Calculated properties

DFT (r2SCAN) run on Ba2 O12 Re2 W1 in P1̄ finished: formation energy from the elements = -2.41 eV/atom
r²SCAN+rVV10 run on Hg3 S6 Sc2 in R3̄ finished: formation energy from the elements = -0.96 eV/atom
DFT (r2SCAN) run on La2 Lu3 Mo1 Sb2 Y1 in Amm2 finished: formation energy from the elements = -0.67 eV/atom
DFT (PBEsol) run on B1 La1 Li1 Pd6 in F4̄3m finished: formation energy from the elements = -0.61 eV/atom
r²SCAN+rVV10 run on O4 Ti1 Tl4 in I4̄ finished: formation energy from the elements = -1.55 eV/atom
HSE06+D3 run on La1 P1 Sr1 Te1 in Pmmn finished: formation energy from the elements = -1.82 eV/atom
r²SCANh run on O35 S1 Ta12 Y4 in Cm finished: formation energy from the elements = -3.23 eV/atom
DFT (r2SCAN) run on ZnTi(BO3)2 in R-3 finished: formation energy from the elements = -2.61 eV/atom
r²SCAN+D4 run on B1 Y1 in R3̄m finished: formation energy from the elements = -0.43 eV/atom
DFT (r2SCAN) run on Al3 Cu2 Ni1 in P3̄m1 finished: formation energy from the elements = -0.38 eV/atom
DFT (r2SCAN) run on Pd3 Zn23 in R3m finished: formation energy from the elements = -0.17 eV/atom
DFT (r2SCAN) run on HfW2B4 in Immm finished: formation energy from the elements = -0.63 eV/atom
DFT (r2SCAN) run on Pt2W3O12 in Cmm2 finished: formation energy from the elements = -1.59 eV/atom
HSEsol run on Ge4 Se1 Te3 in R3m finished: formation energy from the elements = -0.08 eV/atom
DFT (r2SCAN) run on cesium nitrite in P3₁21 finished: formation energy from the elements = -0.97 eV/atom; vs measured: CsNO2 (Pm-3m): formation enthalpy -85 kcal/mol (298 K)
DFT (r2SCAN) run on Pd5Tl3 in Cmcm finished: formation energy from the elements = -0.26 eV/atom
r²SCAN+D4 run on Li14Pt5B10C10 in R-3m finished: formation energy from the elements = -0.48 eV/atom
DFT (r2SCAN) run on Ba2 O6 Os1 in Fm3̄m finished: formation energy from the elements = -2.08 eV/atom
DFT (r2SCAN) run on Be2 Nb1 Os1 in Fm3̄m finished: formation energy from the elements = -0.12 eV/atom
DFT (r2SCAN) run on B4 Co4 Mg1 Zn1 in P2/c finished: formation energy from the elements = -0.18 eV/atom
DFT (r2SCAN) run on Al2SnS4 in I4 finished: formation energy from the elements = -1.00 eV/atom
DFT (r2SCAN) run on RbH6Si12C12O3I in P21/m finished: formation energy from the elements = -0.68 eV/atom
r²SCAN+U run on MnHfO3 in Ibca finished: formation energy from the elements = -3.10 eV/atom
r²SCAN+rVV10 run on Bi1 O4 Sc1 in P1̄ finished: formation energy from the elements = -2.20 eV/atom
DFT (r2SCAN) run on cubic strontium cobaltite finished: formation energy from the elements = -1.94 eV/atom
DFT (r2SCAN) run on Ca4 Cu1 I12 Na1 Rb2 in C2/m finished: formation energy from the elements = -1.61 eV/atom
r²SCAN+rVV10 run on Hf1 S4 V1 in P2/m finished: formation energy from the elements = -1.36 eV/atom
DFT (r2SCAN) run on Ca13 O48 Pb2 Tc2 Ti15 in P1 finished: formation energy from the elements = -3.17 eV/atom
r²SCAN+rVV10 run on Ba4 Sb2 Te1 in I4̄2d finished: formation energy from the elements = -1.58 eV/atom
r²SCAN+rVV10 run on Al1 F6 In1 Na1 Rb1 in F4̄3m finished: formation energy from the elements = -3.20 eV/atom
hybrid DFT (HSE06) run on CuCo7As16O48 in C2/m finished: formation energy from the elements = -1.30 eV/atom
DFT (r2SCAN) run on niobium digermanide in Pnma finished: formation energy from the elements = -0.25 eV/atom; vs measured: NbGe2 (P6222): formation enthalpy -20.8 kcal/mol (298 K)